formula & space group & method & result \\
\hline
Y$_5$BiSe$_5$ & C2/m, monoclinic & r2SCAN+rVV10 & mean atoms-in-molecules (AIM) basin volume for Y 16.0 Å³; mean atoms-in-molecules (AIM) basin volume for Bi 39.7 Å³; mean atoms-in-molecules (AIM) basin volume for Se 35.6 Å³ \\
CaLa$_2$Pd$_4$Sb$_3$ & P$\bar{4}$m2, tetragonal & r²SCAN & mean atoms-in-molecules (AIM) basin volume for Ca 13.5 Å³; mean atoms-in-molecules (AIM) basin volume for La 24.1 Å³; mean atoms-in-molecules (AIM) basin volume for Pd 23.2 Å³; mean atoms-in-molecules (AIM) basin volume for Sb 26.9 Å³ \\
Y$_4$SiI$_5$ & C2/m, monoclinic & r2SCAN+rVV10 & mean atoms-in-molecules (AIM) basin volume for Y 17.4 Å³; mean atoms-in-molecules (AIM) basin volume for Si 35.3 Å³; mean atoms-in-molecules (AIM) basin volume for I 45.2 Å³ \\
CsPbI$_2$Cl & P4/mmm, tetragonal & r2SCAN+rVV10 & mean atoms-in-molecules (AIM) basin volume for Cs 46.2 Å³; mean atoms-in-molecules (AIM) basin volume for Pb 24.5 Å³; mean atoms-in-molecules (AIM) basin volume for I 55.5 Å³; mean atoms-in-molecules (AIM) basin volume for Cl 39.0 Å³ \\
V2Ni5Pt2 & P-1 & r²SCAN & mean atoms-in-molecules (AIM) basin volume for V 9.3 Å³; mean atoms-in-molecules (AIM) basin volume for Ni 11.2 Å³; mean atoms-in-molecules (AIM) basin volume for Pt 16.9 Å³ \\
MgHfAu$_4$ & C2/m, monoclinic & r²SCAN & mean atoms-in-molecules (AIM) basin volume for Mg 5.6 Å³; mean atoms-in-molecules (AIM) basin volume for Hf 12.7 Å³; mean atoms-in-molecules (AIM) basin volume for Au 22.4 Å³ \\
AgZnGaAl$_2$ & P2$_1$/m, monoclinic & r²SCAN & mean atoms-in-molecules (AIM) basin volume for Ag 20.9 Å³; mean atoms-in-molecules (AIM) basin volume for Zn 16.5 Å³; mean atoms-in-molecules (AIM) basin volume for Ga 19.7 Å³; mean atoms-in-molecules (AIM) basin volume for Al 13.6 Å³ \\
BaRhGa$_2$ & Cmcm, orthorhombic & r²SCAN & mean atoms-in-molecules (AIM) basin volume for Ba 27.9 Å³; mean atoms-in-molecules (AIM) basin volume for Rh 22.8 Å³; mean atoms-in-molecules (AIM) basin volume for Ga 20.9 Å³ \\
Mg$_4$PdCu$_2$ & R$\bar{3}$m, rhombohedral & r²SCAN & mean atoms-in-molecules (AIM) basin volume for Mg 7.0 Å³; mean atoms-in-molecules (AIM) basin volume for Pd 28.8 Å³; mean atoms-in-molecules (AIM) basin volume for Cu 31.9 Å³ \\
Fe$_3$Nb(PO$_4$)$_6$ & R3, rhombohedral & r2SCAN+U & mean atoms-in-molecules (AIM) basin volume for Fe 7.3 Å³; mean atoms-in-molecules (AIM) basin volume for Nb 8.8 Å³; mean atoms-in-molecules (AIM) basin volume for P 2.8 Å³; mean atoms-in-molecules (AIM) basin volume for O 16.3 Å³ \\
GaBi & P21/m & r2SCAN+rVV10 & mean atoms-in-molecules (AIM) basin volume for Ga 19.7 Å³; mean atoms-in-molecules (AIM) basin volume for Bi 32.4 Å³ \\
C$_{14}$H$_{14}$N$_2$Na$_2$O$_5$ & Pc, monoclinic & r2SCAN+rVV10 & mean atoms-in-molecules (AIM) basin volume for Na 8.3 Å³; mean atoms-in-molecules (AIM) basin volume for C 9.8 Å³; mean atoms-in-molecules (AIM) basin volume for O 15.9 Å³; mean atoms-in-molecules (AIM) basin volume for N 14.8 Å³; mean atoms-in-molecules (AIM) basin volume for H 4.9 Å³ \\
CaY2Cu2 & P4/mbm & r²SCAN & mean atoms-in-molecules (AIM) basin volume for Ca 17.6 Å³; mean atoms-in-molecules (AIM) basin volume for Y 21.1 Å³; mean atoms-in-molecules (AIM) basin volume for Cu 30.7 Å³ \\
Ra$_4$PbTe$_5$ & I4/mmm, tetragonal & r2SCAN+rVV10 & mean atoms-in-molecules (AIM) basin volume for Ra 34.0 Å³; mean atoms-in-molecules (AIM) basin volume for Pb 32.8 Å³; mean atoms-in-molecules (AIM) basin volume for Te 55.4 Å³ \\
CsNa2BSe3 & Pmmn & r2SCAN+rVV10 & mean atoms-in-molecules (AIM) basin volume for Cs 41.2 Å³; mean atoms-in-molecules (AIM) basin volume for Na 9.9 Å³; mean atoms-in-molecules (AIM) basin volume for B 8.4 Å³; mean atoms-in-molecules (AIM) basin volume for Se 42.4 Å³ \\
C$_5$H$_{10}$Cl$_2$O$_2$ & Cc, monoclinic & r2SCAN+rVV10 & mean atoms-in-molecules (AIM) basin volume for C 7.4 Å³; mean atoms-in-molecules (AIM) basin volume for H 5.4 Å³; mean atoms-in-molecules (AIM) basin volume for O 15.4 Å³; mean atoms-in-molecules (AIM) basin volume for Cl 29.6 Å³ \\
LaIr & Cmcm & r²SCAN & mean atoms-in-molecules (AIM) basin volume for La 21.4 Å³; mean atoms-in-molecules (AIM) basin volume for Ir 26.6 Å³ \\
Ti$_2$PdCu & I4/mmm, tetragonal & r²SCAN & mean atoms-in-molecules (AIM) basin volume for Ti 11.2 Å³; mean atoms-in-molecules (AIM) basin volume for Pd 20.9 Å³; mean atoms-in-molecules (AIM) basin volume for Cu 15.9 Å³ \\
Ho$_6$FeSb$_2$ & P$\bar{6}$2m, hexagonal & r2SCAN+rVV10 & mean atoms-in-molecules (AIM) basin volume for Ho 20.9 Å³; mean atoms-in-molecules (AIM) basin volume for Fe 31.7 Å³; mean atoms-in-molecules (AIM) basin volume for Sb 38.9 Å³ \\
BaLa2MnSe5 & I4/mcm & r2SCAN+rVV10 & mean atoms-in-molecules (AIM) basin volume for Ba 27.8 Å³; mean atoms-in-molecules (AIM) basin volume for La 21.3 Å³; mean atoms-in-molecules (AIM) basin volume for Mn 13.8 Å³; mean atoms-in-molecules (AIM) basin volume for Se 32.4 Å³ \\
Ti6Sn2ON & C2/m & r²SCAN & mean atoms-in-molecules (AIM) basin volume for Ti 11.6 Å³; mean atoms-in-molecules (AIM) basin volume for Sn 27.8 Å³; mean atoms-in-molecules (AIM) basin volume for O 10.7 Å³; mean atoms-in-molecules (AIM) basin volume for N 11.8 Å³ \\
CaPt$_2$Si$_3$ & C2/m, monoclinic & r²SCAN & mean atoms-in-molecules (AIM) basin volume for Ca 12.7 Å³; mean atoms-in-molecules (AIM) basin volume for Pt 23.9 Å³; mean atoms-in-molecules (AIM) basin volume for Si 13.4 Å³ \\
ZrV4Ru5 & P4/mmm & r²SCAN & mean atoms-in-molecules (AIM) basin volume for Zr 14.4 Å³; mean atoms-in-molecules (AIM) basin volume for V 9.2 Å³; mean atoms-in-molecules (AIM) basin volume for Ru 18.2 Å³ \\
Tl2HgGeSe4 & I-42m & r2SCAN+rVV10 & mean atoms-in-molecules (AIM) basin volume for Tl 27.6 Å³; mean atoms-in-molecules (AIM) basin volume for Hg 24.3 Å³; mean atoms-in-molecules (AIM) basin volume for Ge 15.2 Å³; mean atoms-in-molecules (AIM) basin volume for Se 30.4 Å³ \\
Mg$_2$CrRh$_9$ & P4/mmm, tetragonal & r²SCAN & mean atoms-in-molecules (AIM) basin volume for Mg 4.9 Å³; mean atoms-in-molecules (AIM) basin volume for Cr 9.5 Å³; mean atoms-in-molecules (AIM) basin volume for Rh 16.5 Å³ \\
Ca3Mg7Al2 & R-3m & r²SCAN & mean atoms-in-molecules (AIM) basin volume for Ca 17.7 Å³; mean atoms-in-molecules (AIM) basin volume for Mg 21.6 Å³; mean atoms-in-molecules (AIM) basin volume for Al 52.7 Å³ \\
Ta$_6$Mo$_5$Si & Immm, orthorhombic & r²SCAN & mean atoms-in-molecules (AIM) basin volume for Ta 15.3 Å³; mean atoms-in-molecules (AIM) basin volume for Mo 17.6 Å³; mean atoms-in-molecules (AIM) basin volume for Si 17.9 Å³ \\
Mg$_2$Si$_2$As$_3$P & C2, monoclinic & r²SCAN & mean atoms-in-molecules (AIM) basin volume for Mg 7.1 Å³; mean atoms-in-molecules (AIM) basin volume for Si 12.1 Å³; mean atoms-in-molecules (AIM) basin volume for As 36.1 Å³; mean atoms-in-molecules (AIM) basin volume for P 35.0 Å³ \\
Ni$_{21}$SnB$_{20}$ & Pm$\bar{3}$m, cubic & r²SCAN & mean atoms-in-molecules (AIM) basin volume for Ni 9.9 Å³; mean atoms-in-molecules (AIM) basin volume for Sn 20.9 Å³; mean atoms-in-molecules (AIM) basin volume for B 6.6 Å³ \\
Mg$_{14}$NiFeO$_{16}$ & Pmmm, orthorhombic & r2SCAN+U & mean atoms-in-molecules (AIM) basin volume for Mg 4.5 Å³; mean atoms-in-molecules (AIM) basin volume for Ni 8.6 Å³; mean atoms-in-molecules (AIM) basin volume for Fe 8.9 Å³; mean atoms-in-molecules (AIM) basin volume for O 13.7 Å³ \\
Ca$_2$GaTcO$_6$ & P2$_1$/c, monoclinic & r²SCAN & mean atoms-in-molecules (AIM) basin volume for Ca 11.2 Å³; mean atoms-in-molecules (AIM) basin volume for Ga 6.8 Å³; mean atoms-in-molecules (AIM) basin volume for Tc 9.5 Å³; mean atoms-in-molecules (AIM) basin volume for O 12.2 Å³ \\
Y$_2$FeRu$_3$ & R$\bar{3}$m, rhombohedral & r²SCAN & mean atoms-in-molecules (AIM) basin volume for Y 14.5 Å³; mean atoms-in-molecules (AIM) basin volume for Fe 14.4 Å³; mean atoms-in-molecules (AIM) basin volume for Ru 20.4 Å³ \\